Calculated properties

SevenNet-l3i5 (machine-learned potential) gives Fe6PtGe (space group P4/mmm) (-2.4% uniaxial strain along [001]) (remark: doubtful: it relaxed to a cell whose proportions differ from the given one's by over 8%) a strain-induced change in total energy of 0.999 meV/atom and a longitudinal stress in uniaxial tension (+) or compression (−) of -0.878 GPa.